Simulation summary

| formula | functional | remark | energy change on adsorbing a free atom at the step's foot (negative if bound) [eV] |
|---|---|---|---|
| one adsorbed Cu atom at an A-type step (square microfacet) of Cu(111) with an alternating Cu–Al step edge | r²SCAN+rVV10 | this method missed its lab check on metal adatoms; the added element's arrangement is assumed | -3.914 |
| one adsorbed Ir atom at an A-type step (square microfacet) of Ir(111) with an alternating Ir–Sn step edge | RPBE | the same calculation in r2SCAN+rVV10 missed its lab check on metal adatoms; the adatom is metastable, as it's lower once it enters or rearranges the surface; the added element's arrangement is assumed | -5.855 |